Calculated properties

r2SCAN+D3(BJ) predicts that monoclinic C8H6O2 [P2_1/c] (remark: doubtful) has a hole mass (harmonic mean over directions) of 7.743 m_e. HSE06 predicts that tetragonal Ir8Co [I4/mmm] (remark: without LO-TO splitting) has a highest zone-center phonon frequency of 214 cm⁻¹. HSE06 gives hexagonal BaAl2Ga2O7 [P6_3/m] (under 4.5 GPa) a lattice constant a of 4.969 Å, a lattice constant c of 13.34 Å, a density of 5.156 g/cm³ and a mean distance to the nearest neighbour of 1.872 Å. SevenNet-l3i5+D3(BJ) (machine-learned potential) gives cubic Ba2AlNbO6 [Fm-3m] a bulk modulus of 166 GPa. HSE06 gives hcp Ru (biaxially strained by -0.8% in the (0001) plane) a calculated band gap of 0.00 eV. Experimentally, unstrained Ru (hexagonal, P63/mmc) has a band gap of 0 eV (a metal, no gap). HSE06 gives V3Se2Te4 [P-6m2] a calculated band gap of 0.00 eV. MACE-MPA-0 (machine-learned potential) predicts that tetragonal MnNi2In3 [P4/mmm] has a formation energy of 0.00 eV per atom. MACE-MPA-0 (machine-learned potential) gives tetragonal Y4LaSb5 [I4/m] a volume of 31.1 Å³ per atom. r2SCAN predicts that tetragonal Cs2Sr2PAs [P4mm] has a volume of 40.4 Å³ per atom. HSE06 gives cubic AgTaO3 a density of 9.025 g/cm³, a mean distance to the nearest neighbour of 2.143 Å, a lattice constant a of 3.957 Å and a mean distance from the Ag site to its 12 nearest neighbours of 2.798 Å. As measured, AgTaO3 (perovskite type) has a density of 9.244 g/cm³ (X-ray cell volume). HSE06@PBE predicts that orthorhombic HfSi2O6 [C222] has a calculated smallest direct gap of 6.982 eV. SOGGA11 gives tetragonal MgZrZn [P4/nmm] (shear strain of +3% between the [100] and [001] directions) a density of states within about 0.2 eV of the Fermi level of 0.611 states/eV per atom, an energy relative to the unstrained cell of 2.893 meV/atom and a shear stress of 1.447 GPa.